Formula & Space group & System & Functional & Result \\
\hline
Al$_{2}$Ge$_{2}$O$_{7}$ & #14 & (100) surface, O-terminated, with Al beneath & DFT (r2SCAN) & outward displacement of the outermost O atoms relative to the slab centre 0.08 Å \\
defect chalcopyrite ZnAl$_{2}$Se$_{4}$ & - & Se antisite on the Al site ($\mathrm{Se_{Al}}$), site 2b at 0 0 0.5 & hybrid DFT (HSE06) & (3-/2-) defect level above the top of the valence band 2.80 eV; (3-/2-) defect level below the bottom of the conduction band 0.50 eV \\